MgZnGe2O6 in R3, No. 146, Ag at the Zn position (AgZn), 1 out of 4
functional: GGA-PBEsol
a: 4.988 Å
unit-cell edge length c: 13.97 Å
⟨d⟩ from the doped site to its 3 NNs: 2.145 Å
atomic volume change ΔΩ/Ω_0: 1.787 %

ordered GeS0.25Se0.75 in Pm, No. 6, In at the Ge position (InGe) (site 3 of 4), 1 out of 16
functional: r2SCAN+rVV10
a: 4.521 Å
b lattice parameter: 3.749 Å
unit-cell edge length c: 10.82 Å
⟨d⟩ from the doped site to its 3 NNs: 2.785 Å
atomic volume change ΔΩ/Ω_0: -0.256 %